Calculated properties

According to DFT-PBE, TaTiN2 (No. 44) has a Debye temperature (elastic) of 653.7 K.